With DFT (PBEsol), we obtain for TiZrPb2O6 [Pmm2] a formation energy of -2.47 eV/atom. With PET-MAD-S 1.6 (machine-learned potential), we obtain for Cd3Mg [Pm-3m] a formation energy of -0.06 eV/atom. When Cd3Mg (P63/mmc) is measured, the formation enthalpy is -20.8 kJ/mol (298 K). Calculations on Cu2In2Se3S [C2] with SevenNet-l3i5+D3(BJ) (machine-learned potential) yield a formation energy of -0.42 eV/atom. With r2SCAN meta-GGA, we obtain for RuNbBa2O6 [Fm-3m] a formation energy of -2.67 eV/atom. Calculations on RuFeTiO5 [P-1] with PBE+U yield a formation energy of -2.08 eV/atom. With DFT (PBE), we obtain for Ta3HfC4 [Pm-3m] a formation energy of -0.75 eV/atom. With DFT (PBE), we obtain for AlInO3 [R32] a formation energy of -2.20 eV/atom. Calculations on CoFeMn2 [P4/mmm] with optB88-vdW yield a formation energy of 0.04 eV/atom. Calculations on ZrAl2PbO6 [I-42m] with DFT (PBE) yield a formation energy of -2.56 eV/atom. Calculations on Sr2HfTaO6 [P4/mmm] with LAK (remark: doubtful: it includes the strain energy of another functional's geometry) yield a formation energy of -3.44 eV/atom. Calculations on Au3CsAsCl [P3m1] with PET-MAD-S 1.6+D3(BJ) (machine-learned potential) (remark: doubtful: it relaxed to a cell whose proportions differ from the given one's by over 8%) yield a formation energy of -0.41 eV/atom. With revPBE, we obtain for MnLiPO4 [P-42c] a formation energy of -1.99 eV/atom.